Computed values

At the DFT (PBE) level, Cs2MnAuCl6 (I4/mmm) shows a mass per unit volume of 3.81 g/cm^3 and an atomization energy per atom of 3.02 eV/atom.